Calculated properties

Task: estimate the r2SCAN meta-GGA result for Mo self-diffusion along the Σ5 (210)[001] symmetric tilt grain boundary in bcc Mo (remark: this method missed its lab check; may depend on the cell's width).
Answer: Em(V_Mo) along [001] 0.16 eV, Em(V_Mo) along [1-20] 1.65 eV, Mo self-interstitial migration energy along [001] 0.29 eV and Mo self-interstitial migration energy along [1-20] 1.30 eV